HfO2 in Pca2_1, Y_Hf-Ta_Hf pair, charge -1, spin 1/2, about C1 symmetry, nucleus: Hf with 7 O at 2.03 to 2.24 Å, 3.39 Å from the atom with the most spin / r2SCAN on HSE06 geometries (remark: hardly checked against measurements for such a metal; the electron may be partly the host's own; the isotropic part lacks core polarization) / isotropic ¹⁷⁷Hf hyperfine coupling a 6.42 MHz / axial ¹⁷⁷Hf hyperfine coupling b (A∥ = a + 2b) -0.27 MHz